Simulation summary

Crystal & Symmetry & Case & Method & Remark & Formation energy E$_{f}$ [eV] \\
\hline
Hf$_{4}$ZnN$_{2}$ & P2$_{1}$/m, #11 & neutral interstitial H, 28-atom supercell, elemental reference states & r2SCAN+D3(BJ) & - & -0.65 \\
ZrPd$_{2}$ & I4/mmm, #139 & neutral Zr vacancy, 27-atom host supercell, Pd-rich regime & HSE06 & doubtful: it includes the strain energy of another functional's geometry & 1.69 \\
Bi5SbSe2Te7 & P1 & neutral Bi interstitial, 30-atom cell, from the pure elements & HSE06+D3(BJ) & doubtful: it includes the strain energy of another functional's geometry & 1.61 \\
Mg$_{2}$Pd$_{9}$In & P4/mmm, #123 & neutral antisite Mg on the Pd sublattice (site 3 of 4), 24-atom supercell, elemental reference states & PET-MAD-S 1.6 (machine-learned potential) & - & -0.86 \\
YCu3Ga2 & P63/mmc & neutral Cu vacancy (7-fold site), 36-atom cell, from the pure elements & r2SCAN+SOC & - & 0.69 \\
ZrNb$_{2}$MoS$_{8}$ & Imm2, #44 & neutral interstitial H, 24-atom supercell, elemental reference states & rVV10 & - & -0.38 \\
Sn$_{3}$PtS$_{6}$Se$_{2}$ & P3m1, #156 & neutral antisite S on the Se sublattice (next to 3 Pt), 36-atom supercell, elemental reference states & rMS-RPBEl & doubtful: it includes the strain energy of another functional's geometry & 0.03 \\
K4Ta3NbO12 & Im-3m & neutral K vacancy, 40-atom cell, from the pure elements & optB86b-vdW & doubtful: it includes the strain energy of another functional's geometry & 4.75 \\
Cs$_{2}$CaMnF$_{6}$ & Fm$\bar{3}$m, #225 & neutral F vacancy, 30-atom supercell, elemental reference states & HSE06 & doubtful: the run may have ended in a false, metastable or unconverged electronic or spin state & 6.40 \\
GeSb$_{2}$Se$_{4}$ & R3m, #160 & neutral Se interstitial, 28-atom supercell, elemental reference states & rev-vdW-DF2 & - & 1.62 \\
ThAsS & P4/nmm, #129 & neutral interstitial C, 24-atom supercell, elemental reference states & PET-MAD-S 1.6 (machine-learned potential) & - & 3.42 \\
Ta5Mo & P4/mmm & neutral C interstitial, 24-atom cell, Mo-rich & HSE06 & doubtful: it includes the strain energy of another functional's geometry & -1.38 \\
YSc$_{5}$AlN$_{7}$ & Cm, #8 & neutral Sc vacancy (site 2 of 5), 28-atom supercell, elemental reference states & HSE06 & doubtful: it includes the strain energy of another functional's geometry & 11.09 \\
Ti$_{4}$V$_{2}$C$_{3}$N$_{3}$ & P3m1, #156 & neutral C interstitial, 48-atom supercell, elemental reference states & r2SCAN & - & 5.45 \\
HfNb$_{3}$WC$_{5}$ & R3m, #160 & neutral C vacancy (site 4 of 5), 40-atom supercell, elemental reference states & HSE06 & doubtful: it includes the strain energy of another functional's geometry & -0.43 \\
PtPd$_{2}$Ag$_{3}$ & P$\bar{3}$m1, #164 & neutral Ag vacancy, 36-atom supercell, elemental reference states & PBEsol & - & 1.40 \\
Zr3Pt4Sb4 & I-42m & neutral Zr-on-Sb antisite (4-fold site), 33-atom cell, from the pure elements & MS-B86bl & doubtful: it includes the strain energy of another functional's geometry & 1.86 \\
MgVPd$_{14}$ & P4/mmm, #123 & neutral Pd vacancy (site 5 of 5), 32-atom supercell, elemental reference states & r2SCAN & - & 1.40 \\
Hf$_{2}$V$_{3}$Rh & R$\bar{3}$m, #166 & neutral antisite Rh on the Hf sublattice, 24-atom supercell, elemental reference states & PBEsol & - & 0.83 \\
TiCr2Mn & F-43m & neutral Mn-on-Cr antisite (next to 4 Cr and 4 Mn), 32-atom cell, from the pure elements & MACE-MPA-0 (machine-learned potential) & - & -0.01 \\
BaAu$_{3}$Ga$_{2}$ & P6/mmm, #191 & neutral Ba vacancy, 36-atom supercell, elemental reference states & PBEsol & - & 2.44 \\
ordered Ta$_{0.5}$Nb$_{0.5}$C & R3m, #160 & neutral Nb vacancy, 28-atom supercell, elemental reference states & PET-OMAD-S (machine-learned potential) & - & 5.68 \\
matlockite-type BaFCl & P4/nmm, #129 & neutral F vacancy, 24-atom supercell, elemental reference states & PBEsol & - & 6.33 \\
ordered Sc$_{0.4}$Ga$_{0.2}$Al$_{0.4}$N & R3m, #160 & neutral Sc vacancy (site 2 of 2), 40-atom supercell, elemental reference states & LDA & doubtful: it includes the strain energy of another functional's geometry & 9.17 \\
In$_{2}$GaSb$_{3}$ & P2$_{1}$, #4 & neutral interstitial O, 24-atom supercell, elemental reference states & MACE-MPA-0 (machine-learned potential) & - & -1.29 \\
V-phase Sc$_{2}$AlSi$_{2}$ & - & neutral Si vacancy, 30-atom supercell, elemental reference states & r2SCAN+rVV10 & - & 2.08 \\
Ti$_{5}$In$_{2}$ & C2/m, #12 & neutral interstitial H, 28-atom host supercell, Ti-rich regime & HSE06 & doubtful: it includes the strain energy of another functional's geometry & -0.92 \\
Zr2Pt3NiSi4 & P-4m2 & neutral Si vacancy (site 2 of 3), 40-atom cell, from the pure elements & PBEsol & - & 2.07 \\
ordered In$_{0.4}$Ga$_{0.6}$As$_{0.6}$Sb$_{0.4}$ & Cm, #8 & neutral antisite In on the Ga sublattice (next to 3 As and 1 Sb), 30-atom supercell, elemental reference states & r2SCAN & - & 0.04 \\
Pb$_{6}$S$_{4}$SeTe & Cm, #8 & neutral Pb vacancy (next to 3 S and 2 Te), 36-atom supercell, elemental reference states & LDA & - & 2.15 \\
FeNi6Ga & P4/mmm & neutral Ga vacancy, 32-atom cell, from the pure elements & PBEsol & - & 3.02 \\
Eu$_{2}$O$_{2}$S & P$\bar{3}$m1, #164 & neutral interstitial Cu, 30-atom supercell, elemental reference states & PBEsol & - & 0.21 \\